rVV10 gives a sheet of SrPb2O2Cl2 (C2/m) (3 layers thick) an energy of cleavage of 0.41 J/m^2. vdW-DF2 gives a neutral Ca-on-Bi antisite defect (CaBi) in Ca4PtBiO (calcium platinum bismuth oxide) (I4mm) (periodic cell with 35 atoms) a density of electronic states g(E) within roughly 0.4 eV on either side of the Fermi level of 0.457 states/eV per atom. rVV10 predicts that Re replacing Si (ReSi) in orthorhombic SiSe2 (Ibam) (1/16 substitution) has a total magnetic moment per cell of 1 μB and a largest local magnetic moment (spin contribution) of 0.550 μB. r2SCAN+rVV10 predicts that HfZrNi3 intermetallic (Cmc2_1) has a volume per atom of 14.9 Å^3/atom. r2SCAN predicts that the (101) surface plane of Rh2Co3 intermetallic (I4/mmm) (5.1 Å thick film) has a density of electronic states g(E) within roughly 0.2 eV on either side of the Fermi level of 1.121 states/eV per atom, a spin polarization near EF of -48.38 % and a largest local magnetic moment (spin contribution) of 2.086 μB. r2SCAN+D4 predicts that a neutral Al vacancy (VAl) in InAl2BN4 (P-42m) (periodic cell with 64 atoms) has a total magnetic moment per cell of 3 μB and a largest local magnetic moment (spin contribution) of 0.409 μB. PBEsol gives the (100) surface plane of SrMg2AuGa intermetallic (I4mm) (4.4 Å thick film) a γ_surf of 0.85 J/m^2. rev-vdW-DF2 predicts that a neutral Ta vacancy (next to 5 Se and 1 Te) in Ta2Mo2Se5Te3 (P1) (24-atom cell) has a density of electronic states g(E) within roughly 0.4 eV on either side of the Fermi level of 0.341 states/eV per atom. r2SCAN gives Mn replacing Ge (MnGe) in Hf3Ge2 (hafnium germanide) (P4/mbm) (1/12 substitution) a substitution energy E_sub of 2.08 eV. BEEF-vdW predicts that a neutral Bi vacancy (VBi) in TmBi2O4Cl (P4/mmm) (periodic cell with 32 atoms) has a density of electronic states g(E) within roughly 0.4 eV on either side of the Fermi level of 0.647 states/eV per atom, a spin polarization near EF of -61.82 %, a total magnetic moment per cell of 10.86 μB and a largest local magnetic moment (spin contribution) of 1.912 μB. vdW-DF3-opt1 predicts that ordered Ag2Cu2TiSe0.5S3.5 (C2) (near configuration) (remark: doubtful: it includes the strain energy of another functional's geometry) has an E(pair) − E(isolated defects) of -0.005 eV. SCAN gives Bi replacing Sb (BiSb) in Sr2Au2Sb (strontium gold antimonide) (Immm) (16.7% Bi substitution) a density of electronic states g(E) within roughly 0.4 eV on either side of the Fermi level of 0.408 states/eV per atom. r2SCAN predicts that Mg4Zn2CoNiF16 (P-1) has a volumetric mass density of 4.055 g/cc, a mean NN distance of 1.983 angstrom, a lattice constant a of 6.165 angstrom, a cell length b of 7.255 angstrom, a lattice parameter c of 7.257 angstrom and an average distance from Co to its 6 nearest neighbors of 2.033 angstrom. HSE06 gives a neutral Zn vacancy (VZn) (site 1 of 2) in Mg3CdZn2S6 (magnesium cadmium zinc sulfide) (R3m) (48-atom host supercell, chemical potentials taken from the elemental phases) (remark: doubtful: it includes the strain energy of another functional's geometry) a defect formation enthalpy ΔHf of 4.96 eV. PBEsol predicts that the (010) surface of Ca3Ni2Ga3 (C2/m) (4.1 Å film) (remark: doubtful) has a density of electronic states g(E) within roughly 0.2 eV on either side of the Fermi level of 0.727 states/eV per atom. TM gives a neutral Se vacancy (VSe) (site 4 of 8) in ordered Cd0.625Zn0.375Se (P3m1) (48-atom host supercell, chemical potentials taken from the elemental phases) (remark: doubtful: it includes the strain energy of another functional's geometry) a defect formation enthalpy ΔHf of 2.56 eV. r2SCAN predicts that Sc replacing Ti (ScTi) (12-fold site) in Ti2As (titanium arsenide) (P31m) (1/18 substitution) has a lattice constant a of 6.827 angstrom, a lattice parameter c of 3.604 angstrom, an average distance from the dopant site to its 12 nearest neighbors of 2.887 angstrom and a relative change in volume per atom of 1.191 %. PBEsol predicts that Na2LiWO3F3 (R3) has a calculated electronic band gap of 4.47 eV. r2SCAN+rVV10 predicts that Cs6Li6Fe6AsS11 (P1) has a largest local magnetic moment (spin contribution) of 3.395 μB. r2SCAN gives the Sc2SbBi(010) surface (Pbcm) (7.2 Å thick film) a density of electronic states g(E) within roughly 0.2 eV on either side of the Fermi level of 0.121 states/eV per atom. r2SCAN predicts that Rb2KNb3O9 (rubidium potassium niobium oxide) (P3m1) has a volume per atom of 13.5 Å^3/atom. PBEsol predicts that the (001) surface plane of ScAu8Ga2 intermetallic (C2/m) (13.0 Å thick film) has a work function Φ of 4.43 eV. SCAN+rVV10 predicts that a neutral As vacancy (VAs) in CrAs2 (chromium arsenide) (Pnn2) (periodic cell with 36 atoms) (remark: doubtful: the moment doesn't fit the electron count, so bands are partly filled on this k-mesh) has a total magnetic moment per cell of 0.858 μB and a largest local magnetic moment (spin contribution) of 2.985 μB. r2SCAN predicts that TiTaNi2Si2 (titanium tantalum nickel silicide) (Amm2) has a volume per atom of 13.5 Å^3/atom. MACE-MPA-0 (machine-learned potential) gives the (10-10) surface of MgScNi (P-62m) (6.1 Å film) a γ_surf of 1.16 J/m^2. PBEsol predicts that BaSr3O3 (barium strontium oxide) (R3m) has a heat of formation of -2.22 eV/atom. r2SCAN gives TiV3B4 (Cm) a volumetric mass density of 5.415 g/cc, a mean NN distance of 2.019 angstrom, a lattice constant a of 6.157 angstrom, a cell length b of 5.967 angstrom, a lattice parameter c of 4.353 angstrom and an angle β between the conventional lattice vectors a and c of 110.7 °. PET-OMat-S (machine-learned potential) predicts that the (010) surface plane of NbRu2NiAl2 intermetallic (Amm2) (8.4 Å thick film) has a γ_surf of 1.94 J/m^2. vdW-DF-C09 predicts that a neutral Zr vacancy (Vac_Zr) in Zr2V3W intermetallic (R-3m) (periodic cell with 24 atoms) has a density of electronic states g(E) within roughly 0.4 eV on either side of the Fermi level of 1.408 states/eV per atom. r2SCAN gives Li substituting for Pt in Rb2PtTe2 (C2/m) (1 in 7) a lattice constant a of 9.145 angstrom, a cell length b of 10.75 angstrom, a lattice parameter c of 4.063 angstrom, an average distance from the dopant site to its 4 nearest neighbors of 2.842 angstrom and a relative change in volume per atom of 1.158 %. HSE06 predicts that the (11-20) surface of UV2O6 (P-31m) (9.9 Å film) (remark: doubtful) has an electron affinity χ of 4.11 eV. HISS+SOC predicts that a sheet of Ag2TeI6 (P-31m) (4 layers thick) has a calculated lowest direct band-gap energy E_dir of 1.919 eV.